Simulation summary

- Ta5VFeIr (Pmm2, orthorhombic): r2SCAN meta-GGA bulk modulus 242 GPa
- Pd5Ni2 (I4/mmm, tetragonal): GGA-PBEsol bulk modulus 207 GPa
- Au2AsPO8 (P-4, tetragonal): HSE06 hybrid DFT bulk modulus 58 GPa
- Ta4Mo (I4/m): PET-OMAD-S (machine-learned potential) bulk modulus 190 GPa
- B2 PdAl: PET-OMAD-S (machine-learned potential) bulk modulus 154 GPa
- Na2CaMgBr6 (R3, rhombohedral): PET-MAD-S 1.6 (machine-learned potential) bulk modulus 25 GPa
- CsLiHgSe2 (I-4m2, tetragonal): GGA-PBEsol bulk modulus 25 GPa
- Ta3VO10 (P1, triclinic): CHGNet 0.3.0 (machine-learned potential) bulk modulus 91 GPa
- Ta4Ru5Co (C2/m, monoclinic): PET-OMat-S (machine-learned potential) bulk modulus 248 GPa
- Sc4Ni2GaGe4 (C2/m, monoclinic): r2SCAN meta-GGA bulk modulus 111 GPa
- Zr4IrRhCo2 (Amm2, orthorhombic): r2SCAN meta-GGA bulk modulus 169 GPa
- RuAsSe (P21, monoclinic): GGA-PBEsol bulk modulus 154 GPa
- NbRh4Al5 (P4/mmm, tetragonal): PET-MAD-S 1.6 (machine-learned potential) bulk modulus 169 GPa
- Ca2Ru2BC (P4mm, tetragonal): r2SCAN meta-GGA bulk modulus 33 GPa
- TaTe3 (P21/m, monoclinic): PET-MAD-S 1.6+D3(BJ) (machine-learned potential) bulk modulus 36 GPa
- YNbN2O (Ima2, orthorhombic): r2SCAN meta-GGA bulk modulus 191 GPa
- Zr3GeO8 (P-43m): r2SCAN meta-GGA bulk modulus 237 GPa
- SrCaNI (R-3m, rhombohedral): PET-OMat-S+D3(BJ) (machine-learned potential) bulk modulus 50 GPa
- LaRhNiSnSb (P4/nmm, tetragonal): SevenNet-l3i5 (machine-learned potential) bulk modulus 108 GPa
- Ta2NbSi2 (P4/mbm, tetragonal): r2SCAN meta-GGA bulk modulus 217 GPa
- AuCuSi (F-43m, cubic): GGA-PBEsol bulk modulus 139 GPa
- MnNi4Si4Ge2 (C2, monoclinic): MACE-MPA-0 (machine-learned potential) bulk modulus 130 GPa
- GdPd2Ga3 (P6/mmm, hexagonal): PET-OMat-S (machine-learned potential) bulk modulus 101 GPa
- MgLaNiAl (Cmc21, orthorhombic): SevenNet-l3i5 (machine-learned potential) bulk modulus 58 GPa